Calculated properties

compound; system; theory; remark; pre-reaction adsorption energy (negative = energetically favorable) [eV]
NH2/H-terminated Si(100)-(2×1) (one of each per dimer, all NH2 on the same side of the dimer row); reaction N-H* + MgCp2 → N-Mg(C5H5)* + CpH (first ligand exchange), 1.18 nm² cell; r2SCAN+rVV10; "not checked against measurements; a ligand has slipped in that state"; -0.94